Calculations on defect chalcopyrite Al2CdTe4 (I-4, No. 82) (-3% biaxial strain in the (001) plane) with HSE06 yield a theoretical direct band gap of 2.772 eV.